formula; symmetry; case; method; remark; result
Ti4C5; I4/m, #87; -; r²SCAN; without LO-TO splitting; ω_max(Γ) 615 1/cm
In5As2Sb3; R3m, #160; ε_biax = -0.75% in the (11-20) plane; PET-OMAD-S (machine-learned potential); without LO-TO splitting; ω_max(Γ) 210 1/cm
La3SbAs2; Immm, #71; -; r²SCAN+SOC; -; density of states within about 0.4 eV of the Fermi energy 0.111 states/eV per atom
Tl2PdCl3Br; Amm2, #38; under uniaxial strain of +1.6% in the [001] direction, other dimensions fixed; r²SCAN; -; "energy relative to the unstrained structure 0.563 meV/atom; uniaxial stress (tension positive) 0.349 GPa"
MgHg3O4; I4/mmm, #139; -; GGA-PBEsol; -; "elastic stiffness constant C33 118.4 GPa; elastic stiffness constant C44 28.36 GPa; ν (Hill average) 0.394; aggregate compressional wave velocity V_P 3.897 km/s; v_t (polycrystal) 1.633 km/s; Debye temperature derived from elastic moduli 231.3 K"
Nb3Mo3RuRh; Pmm2, #25; -; PET-OMat-S (machine-learned potential); -; lowest zone-centre optic mode frequency (negative when imaginary) 108.7 1/cm
BaBi2O4; C2/m; -1.2% biaxial strain in the (100) plane; DFT-LDA; -; "energy relative to the unstrained structure 1.116 meV/atom; mean biaxial stress (tension positive) -0.825 GPa"
Ta5Si; P2/m, #10; -; GGA-PBEsol; -; density of states within about 0.4 eV of the Fermi energy 0.813 states/eV per atom